Computed values

According to vdW-DF3-opt2, PdSeS in P21/c, no. 14 has a net spin moment of 0.00 μB per atom.
According to DFT-r2SCAN, ThCuAsO in P4/nmm, no. 129 has a net spin moment of 0.00 μB per atom.
At the DFT-r2SCAN level, FeThTe3 in Cmcm, no. 63 shows a net spin moment of 0.00 μB per atom.
At the r²SCAN+rVV10 level, ZnCN2 in R-3m, no. 166 shows a net spin moment of 0.00 μB per atom.